Compound & Symmetry & System & Method & Result \\
\hline
orthorhombic TiRhAs & No. 62 & Mn_Ti defect, 1 in 8 & PBEsol & substitution energy 2.26 eV \\
hexagonal Ti4C2SbP & No. 187 & neutral v_P defect, 32-atom cell, from the pure elements & PBEsol & formation energy 2.77 eV \\